Simulation summary

According to GGA-PBEsol, A-La2O3 (-3% (11-20) biaxial strain) (remark: doubtful) has a hole mass (harmonic mean over directions) of 1.701 m_e.
At the GLLB-SC level, the strontium aluminum zirconium oxide SrAl2ZrO6 (P4/mmm, #123) (9 GPa) shows a calculated band gap of 4.1 eV.
At the GGA-PBEsol level, RuRh (R-3m) shows a resistivity times mean free path, ρλ (in the basal plane) of 3.649 10⁻¹⁶ Ω m² and a resistivity times mean free path, ρλ (along c) of 5.945 10⁻¹⁶ Ω m².
At the GGA-PBEsol level, the sodium tin antimonide NaSnSb (P63mc, #186) shows a shear modulus (Hill average) of 12.51 GPa, a Young's modulus (Hill average) of 31.97 GPa, an elastic constant C11 of 49.07 GPa, an elastic constant C12 of 17.82 GPa, an elastic constant C13 of 17.63 GPa and an elastic constant C33 of 24.67 GPa.
At the GGA-PBE level, SiNbN2 (P3m1) shows a density of 5.556 g/cm³, a mean distance to the nearest neighbour of 1.841 Å, a lattice constant a of 2.964 Å, a lattice constant c of 5.854 Å and a mean distance from the Si site to its 4 nearest neighbours of 1.780 Å.
At the r²SCAN level, ordered CoGe0.25Si0.75 (P21, #4) (2.5 GPa) shows a volume of 11 Å³/atom.
According to GGA-PBE, C2NbSi (P3m1, #156) (-1.6% (0001) biaxial strain) has a lattice constant a of 3.166 Å, a lattice constant c of 11.13 Å, a density of 4.983 g/cm³, a mean distance to the nearest neighbour of 1.962 Å, a shortest distance from C to its first shell of neighbours of 1.912 Å and a longest distance from C to its first shell of neighbours of 2.083 Å.
At the r²SCAN level, LiMg2Hg intermetallic (Fm-3m, #225) (cell parameters taken from LiMg2Tl) shows a mean distance to the nearest neighbour of 2.982 Å and a mean distance from the Hg site to its 8 nearest neighbours of 2.982 Å.